orthorhombic TaZn<sub>2</sub>N<sub>3</sub> [Cmc2<sub>1</sub>, orthorhombic]
functional: AM05
atomic volume: 12.5 Å^3/atom

monoclinic ordered KGa<sub>0.5</sub>In<sub>0.5</sub>O<sub>2</sub> [P2/m, monoclinic]
functional: LDA
remark: doubtful: it includes the strain energy of another functional's geometry
heat of formation: -1.98 eV per atom

rhombohedral Ni<sub>4</sub>Ru [R-3m, rhombohedral]
functional: r2SCAN+rVV10
density of states N(E) averaged over approximately E<sub>F</sub> ± 0.2 eV: 1.362 states/eV per atom
DOS spin polarization near E<sub>F</sub>: -46.75 %
maximum local spin moment: 0.798 μB

rhombohedral PbCoF<sub>6</sub> [R-3, rhombohedral]
functional: PBEsol
wavenumber of the lowest-lying optical phonon at the Brillouin zone centre (negative if imaginary): 92.18 cm⁻¹

ErMn2Si2 [I4/mmm]
functional: HSE06
magnetic moment per atom: 2.08 μB per atom

hexagonal NbTi<sub>2</sub>Ge<sub>3</sub> [P-6m2, hexagonal]
functional: MS0
remark: doubtful: it includes the strain energy of another functional's geometry
heat of formation: -0.43 eV per atom

Y3GaO6 [Cmc21], at 8 GPa
functional: r²SCAN
remark: without LO-TO splitting
highest phonon wavenumber at q = 0 (without LO–TO splitting): 702 cm⁻¹

monoclinic TlNa<sub>2</sub>KBr<sub>2</sub>Cl<sub>2</sub> [P2/m, monoclinic]
functional: HSE03
electron band mass: 0.76 m0

orthorhombic NbKO<sub>3</sub>, (010) biaxial strain, ε = +0.8%
functional: r2SCAN+D3(BJ)-ATM
calculated energy gap: 2.45 eV

tetragonal ordered Ga<sub>0.5</sub>Al<sub>1.5</sub>NSb [P-4m2, tetragonal]
functional: PBEsol
K<sub>0</sub>: 65 GPa

trigonal W<sub>5</sub>Ti [P-3m1, trigonal]
functional: PBEsol
density of states N(E) averaged over approximately E<sub>F</sub> ± 0.2 eV: 0.478 states/eV per atom
free-carrier plasma energy averaged over all directions: 6.396 eV
unscreened plasma energy in the basal plane: 6.583 eV
free-carrier plasma energy in the c direction: 6.003 eV
bulk resistivity × MFP, directional mean: 9.664 10⁻¹⁶ Ω m²
product of resistivity and electron mean free path in the ab plane: 9.324 10⁻¹⁶ Ω m²

tetragonal GaAgSc<sub>2</sub> [P4/mmm, tetragonal]
functional: r²SCAN
atomic volume: 19.4 Å^3/atom

NbRu5 [Cmmm]
functional: HSE06
density of states N(E) averaged over approximately E<sub>F</sub> ± 0.4 eV: 0.737 states/eV per atom
G<sub>VRH</sub>: 150.7 GPa
Young's modulus (Voigt–Reuss–Hill average): 389.2 GPa
highest zone-center phonon frequency of the computed cell: 247.1 cm⁻¹
Poisson's ratio (Voigt–Reuss–Hill average): 0.291
aggregate compressional wave velocity V<sub>P</sub>: 6.583 km s⁻¹

monoclinic ordered Mg<sub>0.25</sub>Cd<sub>0.5</sub>Zn<sub>0.25</sub>Te [Cm, monoclinic]
functional: PBEsol
K<sub>0</sub>: 41 GPa

zinc-blende CdTe, +2% uniaxial deformation along [001]
functional: LDA
ΔE vs. the undeformed cell: 1.014 meV/atom
σ (uniaxial, tension positive): 0.496 GPa

Sb2Se2Te [R3m], -0.5% uniaxial strain along [0001]
functional: r2SCAN+D3(BJ)
calculated E<sub>g</sub> (direct): 0.506 eV